compound; symmetry; case; method; remark; resistivity ρ at 300 K [μΩ·cm]
orthorhombic NbW3; #40; -; DFT-r2SCAN; -; 35.7
NbMoAgAl5; Pmm2; -; DFT-r2SCAN; -; 41.7
WMo; Fd-3m; -; DFT-PBEsol; -; 6.0
Sc2InS; R-3m; -; DFT-r2SCAN; -; 28.5
HfZnIn; P63/mmc; -; DFT-PBEsol; -; 27.0
hexagonal AlGaY; #187; on the lattice of YAlSi; DFT-r2SCAN; -; 18.4
cubic TeTi3; #223; -; DFT-PBEsol; doubtful; 88.0
orthorhombic CN3Nb4; #35; -; DFT-r2SCAN; -; 20.7
tetragonal Cu2Ge2La; #139; -; DFT-PBEsol; -; 14.1
tetragonal AgMgSr4; #123; on the lattice of Ca4MgAg; DFT-r2SCAN; -; 29.7
cubic BMg2OSc6; #225; -; DFT-r2SCAN; doubtful; 228.2
tetragonal Pd3Ta; #139; on the lattice of TaNi3; DFT-PBEsol; -; 4.9